Calculated properties

[PET-OMat-S (machine-learned potential)] Ca4Co4BCSi2 (C2/m): G_VRH = 31.81 GPa, Young's modulus (Voigt–Reuss–Hill average) = 84.67 GPa, maximum zone-centre vibrational frequency of the computational cell = 919.6 cm^-1, ΔH_mix relative to Ca2Co2CSi (Immm) and Ca2Co2BSi (Immm) = 0.902 meV/atom, ν (Hill average) = 0.331, polycrystalline longitudinal sound velocity = 5.810 km/s